formula	symmetry	system	theory	remark	result
La3Si6N11	P4bm	holes	HSE06 + spin-orbit coupling	-	Seebeck coefficient at 600 K and a carrier concentration of 1e+18 cm⁻³ 628 uV/K; Seebeck coefficient at 600 K and a carrier concentration of 1e+19 cm⁻³ 431 uV/K; Seebeck coefficient at 600 K and a carrier concentration of 1e+20 cm⁻³ 237 uV/K; Seebeck coefficient at 600 K and a carrier concentration of 1e+21 cm⁻³ 72 uV/K
DyAgTe2	P-421m	holes	HSE06	-	Seebeck coefficient at 600 K and a carrier concentration of 1e+18 cm⁻³ 489 uV/K; Seebeck coefficient at 600 K and a carrier concentration of 1e+19 cm⁻³ 298 uV/K; Seebeck coefficient at 600 K and a carrier concentration of 1e+20 cm⁻³ 154 uV/K; Seebeck coefficient at 600 K and a carrier concentration of 1e+21 cm⁻³ 86 uV/K
Bi3O4F	R-3m	holes	HSE06 + spin-orbit coupling	-	Seebeck coefficient at 600 K and a carrier concentration of 1e+18 cm⁻³ 801 uV/K; Seebeck coefficient at 600 K and a carrier concentration of 1e+19 cm⁻³ 603 uV/K; Seebeck coefficient at 600 K and a carrier concentration of 1e+20 cm⁻³ 405 uV/K; Seebeck coefficient at 600 K and a carrier concentration of 1e+21 cm⁻³ 210 uV/K
La2CuAlS5	Cmc21	electrons	HSE06 + spin-orbit coupling	-	Seebeck coefficient at 600 K and a carrier concentration of 1e+18 cm⁻³ -545 uV/K; Seebeck coefficient at 600 K and a carrier concentration of 1e+19 cm⁻³ -348 uV/K; Seebeck coefficient at 600 K and a carrier concentration of 1e+20 cm⁻³ -163 uV/K; Seebeck coefficient at 600 K and a carrier concentration of 1e+21 cm⁻³ -40 uV/K
wurtzite aluminium arsenide	P63mc	electrons	r2SCAN + spin-orbit coupling	-	Seebeck coefficient at 600 K and a carrier concentration of 1e+18 cm⁻³ -679 uV/K; Seebeck coefficient at 600 K and a carrier concentration of 1e+19 cm⁻³ -481 uV/K; Seebeck coefficient at 600 K and a carrier concentration of 1e+20 cm⁻³ -285 uV/K; Seebeck coefficient at 600 K and a carrier concentration of 1e+21 cm⁻³ -110 uV/K
half-Heusler LuNiBi	-	electrons	r2SCAN + spin-orbit coupling	The undoped crystal's own electrons and holes change the coefficient by 10 μV/K or more up to 10¹⁹ per cm³ at 300 K, up to 10²⁰ at 600 K and up to 10²⁰ at 900 K, and the second set's often at heavier doping and lower temperature too. Those values hang on the gap, and on giving electrons and holes the same relaxation time. HSE06 gives these bands a gap of 0.09 eV	Seebeck coefficient at 600 K and a carrier concentration of 1e+18 cm⁻³ -13 uV/K; Seebeck coefficient at 600 K and a carrier concentration of 1e+19 cm⁻³ -64 uV/K; Seebeck coefficient at 600 K and a carrier concentration of 1e+20 cm⁻³ -239 uV/K; Seebeck coefficient at 600 K and a carrier concentration of 1e+21 cm⁻³ -105 uV/K
BaGe2F6	C2/c	electrons	HSE06 + spin-orbit coupling	-	Seebeck coefficient at 600 K and a carrier concentration of 1e+18 cm⁻³ -760 uV/K; Seebeck coefficient at 600 K and a carrier concentration of 1e+19 cm⁻³ -562 uV/K; Seebeck coefficient at 600 K and a carrier concentration of 1e+20 cm⁻³ -364 uV/K; Seebeck coefficient at 600 K and a carrier concentration of 1e+21 cm⁻³ -166 uV/K
Cs2Zn3S4	Ibam	electrons	HSE06 + spin-orbit coupling	-	Seebeck coefficient at 600 K and a carrier concentration of 1e+18 cm⁻³ -476 uV/K; Seebeck coefficient at 600 K and a carrier concentration of 1e+19 cm⁻³ -288 uV/K; Seebeck coefficient at 600 K and a carrier concentration of 1e+20 cm⁻³ -140 uV/K
CuSi2P3	Imm2	electrons	HSE06 + spin-orbit coupling	-	Seebeck coefficient at 600 K and a carrier concentration of 1e+18 cm⁻³ -90 uV/K; Seebeck coefficient at 600 K and a carrier concentration of 1e+19 cm⁻³ -271 uV/K; Seebeck coefficient at 600 K and a carrier concentration of 1e+20 cm⁻³ -178 uV/K; Seebeck coefficient at 600 K and a carrier concentration of 1e+21 cm⁻³ -75 uV/K
Sr4Cu2O7	P21/c	holes	r2SCAN + spin-orbit coupling	The undoped crystal's own electrons and holes change the coefficient by 10 μV/K or more up to 10¹⁹ per cm³ at 900 K, and the second set's often at heavier doping and lower temperature too. Those values hang on the gap, and on giving electrons and holes the same relaxation time. r2SCAN usually makes a gap too narrow. HSE06 gives these bands a gap of 2.18 eV	Seebeck coefficient at 600 K and a carrier concentration of 1e+18 cm⁻³ 730 uV/K; Seebeck coefficient at 600 K and a carrier concentration of 1e+19 cm⁻³ 534 uV/K; Seebeck coefficient at 600 K and a carrier concentration of 1e+20 cm⁻³ 338 uV/K; Seebeck coefficient at 600 K and a carrier concentration of 1e+21 cm⁻³ 156 uV/K
Nb2Ru3Si2	R3m	holes	HSE06 + spin-orbit coupling	-	Seebeck coefficient at 600 K and a carrier concentration of 1e+18 cm⁻³ 601 uV/K; Seebeck coefficient at 600 K and a carrier concentration of 1e+19 cm⁻³ 457 uV/K; Seebeck coefficient at 600 K and a carrier concentration of 1e+20 cm⁻³ 268 uV/K; Seebeck coefficient at 600 K and a carrier concentration of 1e+21 cm⁻³ 132 uV/K
M-LiTa3O8	-	electrons	HSE06 + spin-orbit coupling	-	Seebeck coefficient at 600 K and a carrier concentration of 1e+18 cm⁻³ -678 uV/K; Seebeck coefficient at 600 K and a carrier concentration of 1e+19 cm⁻³ -480 uV/K; Seebeck coefficient at 600 K and a carrier concentration of 1e+20 cm⁻³ -284 uV/K; Seebeck coefficient at 600 K and a carrier concentration of 1e+21 cm⁻³ -104 uV/K